With r²SCAN, we obtain for the BaLaNb₂O₃N₃(100) surface (Pmc2₁, #26) (remark: perhaps lowered by a distortion) a surface energy of 1.15 J m-2. With r²SCAN, we obtain for the (001) surface of Hf3CoRh2Bi3 (Imm2) (no spin) (remark: may be polar) a surface energy of 1.60 J m-2. With r²SCAN, we obtain for the PbLa₁₀S₁₆(001) surface (P4̄, #81) a surface energy of 0.68 J m-2. Calculations on the KSbSe₂(310) surface (Cc, #9) with r²SCAN+rVV10 (remark: may be polar) yield a surface energy of 0.26 J m-2. With r²SCAN, we obtain for the NbW₃(110) surface (Fm3̄m, #225) a surface energy of 3.27 J m-2. With r²SCAN, we obtain for the LiZnTiVN₄(121̄) surface (Pc, #7) a surface energy of 1.09 J m-2. With r²SCAN+rVV10, we obtain for the half-Heusler LiMgSb(211) surface a surface energy of 0.81 J m-2. With r²SCAN, we obtain for the ThCoSb(110) surface (F4̄3m, #216) (ISPIN = 1) a surface energy of 1.18 J m-2. Calculations on the anti-rutile Ti₂N(211) surface with r²SCAN yield a surface energy of 2.66 J m-2. Calculations on the NaCuO(100) surface (Cmme, #67) with r²SCAN (remark: may be polar) yield a surface energy of 1.24 J m-2. Calculations on the MgFeScO₄(101̄4) surface (R3m, #160) with r²SCAN+U yield a surface energy of 1.47 J m-2. Calculations on the MgAl₃GeN₅(001) surface (P2₁, #4) with r²SCAN yield a surface energy of 2.00 J m-2.